DFT results

formula  system  method  remark  result
Ti(CH₃)(NH₂)Cl₃(a) → Ti(CH₃)Cl₃(a) + NH₂(a), TiN(100), N/Ti termination  -  r2SCAN+rVV10//rev-vdW-DF2  this method puts whole depositions too far uphill  reaction energy E_rxn, non-interacting separate adsorbates 0.21 eV
the reaction SiH2SiH2* → 2 SiH2* on Mo(111)  -  optB88-vdW//rev-vdW-DF2  not checked against measurements  reaction energy E_rxn, non-interacting separate adsorbates -1.13 eV
amorphous SiO2 with 4.1 OH per nm²  reaction O-H* + MoO2Cl2 → O-MoO2Cl* + HCl at a full inhibitor layer of butylphosphonic acid (bound by BuPO3H2 + OH* → PC4H10O3* + H2O; 3.4 per nm²), 1.45 nm² cell  optB88-vdW//r2SCAN+rVV10  not checked against measurements; one patch of a glass that a learned potential made; the slab has a lower form  ΔE, separated reactants → adsorbed products 0.75 eV
loss of one H atom from adsorbed SiH₂ to the surface, forming SiH* and H*, on Si-terminated NbSi₂(10-12)  -  rev-vdW-DF2  not checked against measurements  reaction energy E_rxn, non-interacting separate adsorbates -0.38 eV